Simulation summary

| compound | case | method | remark | Si 2p CLS vs. the same atom with the defect absent [eV] | initial-state Si 2p binding energy shift relative to the same atom in the defect-free structure [eV] | final-state term of ΔE_B(Si 2p) relative to the same atom in the defect-free model [eV] |
|---|---|---|---|---|---|---|
| SiO2 on Si(110) | Si atom (bonded to 3 O at 1.62 to 1.64 Å and 1 Si at 2.43 Å; 1.4 Å from the defect's centre; 3.6 Å into the amorphous SiO2 from the interface) at an O vacancy (charge 0; 3.4 Å into the amorphous SiO2 from the interface) in a stack | PBEsol ΔSCF on HSE06 geometries | atoms' shifts narrowly missed their lab check; one small model of the interface; the frozen core made Si's shifts 12% too large in test molecules | -0.57 | -0.10 | -0.47 |